Task: estimate the r²SCAN result for the (100) surface of θ-Al2O3 (C2/m) (22.9 Å film).
Answer: surface energy 0.81 J/m2
In the lab, Al2O3 (phase not stated) shows a mean surface energy of 0.905 J/m² (polycrystal).

Task: estimate the GGA-PBEsol result for the (100) surface of LuZnSn2 (P4/nmm) (4.3 Å film).
Answer: surface energy 0.86 J/m2

Task: estimate the AM05 result for the (111) surface of Pd2P (Fm-3m) (9.8 Å film) (remark: doubtful: it includes the strain energy of another functional's geometry).
Answer: surface energy 0.90 J/m2

Q: What does r²SCAN give for an AgPd4(110) slab (Immm, No. 71) (film thickness 9.0 Å)?
A: The surface energy is 1.40 J/m2.

Task: estimate the r²SCAN result for an AgLa3O6(110) slab (P2/m, No. 10) (film thickness 9.5 Å).
Answer: surface energy 0.76 J/m2

Q: What does rev-vdW-DF2 give for an InCu8(110) slab (I4/mmm, No. 139) (film thickness 11.0 Å) (remark: doubtful: it includes the strain energy of another functional's geometry)?
A: The surface energy is 1.77 J/m2.

Q: What does MACE-MPA-0 (machine-learned potential) give for an AlCrTiC(11-20) slab (P-6m2, No. 187) (film thickness 7.3 Å)?
A: The surface energy is 2.30 J/m2.

Q: What does EAM (force field) give for the (10-10) surface of AuAg5 (P-62m) (8.6 Å film)?
A: The surface energy is 1.04 J/m2.